Simulation summary

- octafluorocyclobutane adsorbed on amorphous InGaZnO4 with 6.9 OH per nm², coverage 0.86 per nm², intact: r²SCAN+rVV10 (remark: one small patch, and a learned potential made the glass; the surface is metastable, as it has a lower form) shortest nonbonded F···Ga distance between adsorbate F and surface Ga 2.90 angstrom, largest C-F bond length change upon adsorption 0.010 angstrom